* clean (0001) face of Al2O3 in the alpha phase, surface Al atom (bonded to 3 O, and to F of the adsorbate; 0.4 Å above the adsorbate-free surface's top heavy atom) beside intact adsorbed SiF4, adsorption density 0.73 nm⁻²: PBEsol ΔSCF on r²SCAN+rVV10 geometries (remark: its lab check passed, but had no case like this; partly dissociated, with a bond stretched by over 18%; its calibration, in a metal, may not carry over; a bond of the surface opens) EB(Al 2p3/2) (adsorbate-free surface E_vac = 0, calibrated to one experimental line) 79.32 eV